Calculated properties

WSeTe in P-6m2 by HSE06@PBE → calculated direct band gap 1.214 eV
MnCoB in Fmmm, orthorhombic by revPBE → net magnetization 0.79 Bohr magnetons per atom